{"formula": "Zn-doped BaTiO3 perovskite (1 Zn replacing Ba per 8 f.u.)", "case": "fully optimized at 0 GPa, space group P4mm, pseudocubic axes chosen so that a ≤ b ≤ c", "xc": "r²SCAN+rVV10", "remark": "not checked against measurements; the cell is polar, so this may be a frozen ferroelectric's response; includes local shifts around the defects", "polarization estimated from nominal ionic charges [μC cm⁻²]": 38.4}
{"formula": "α-cristobalite SiO2(101) with 2.4 OSiMe3 and 2.4 OH per nm²", "case": "band of the rock of CH3 bonded to Si (the highest in wavenumber of 3 such; one mode per cell) at the reacting site after the step O-H* + HfCl4 → O-HfCl3* + HCl, 1.6 nm² cell", "xc": "PBEsol", "remark": "not checked against measurements; one of several forms of this termination; the product may have lower forms", "out-of-plane IR intensity per cell [km/mol]": 9.3}
{"formula": "pristine p(2×2)-reconstructed Ge(100) with buckled dimers", "case": "Ti atom (bonded to 4 N, and to Ge of the surface) of intact adsorbed Ti(NMe2)4, coverage 0.78 × 10¹⁴ cm⁻²", "xc": "HSE06 ΔSCF on r²SCAN+rVV10 geometries", "remark": "not checked against measurements; less sure, as electrons probably drifted into a level that the hole pulls down; less sure for a transition metal in a compound", "core-level Ti 2p3/2 binding-energy shift (relative to Ti bonded to 4 N in gaseous Ti(NMe2)4) [eV]": -0.12}
{"formula": "ferroelectric orthorhombic HfO2", "case": "Al-N pair (AlHf–NO), charge -1, spin 1/2, on the O site with 3 Hf at a mean 2.10 Å, about C1 symmetry, nucleus: O with 3 Hf at 2.04 to 2.14 Å, 2.88 Å from the atom with the most spin", "xc": "HSE06", "remark": "the electron may be partly the host's own", "principal component of A(¹⁷O) with the smallest absolute value [MHz]": -4.51, "¹⁷O A-tensor eigenvalue of intermediate magnitude [MHz]": -4.58, "principal component of A(¹⁷O) with the largest absolute value [MHz]": -14.2, "core spin-polarisation contribution to A_iso(¹⁷O) [MHz]": 2.41}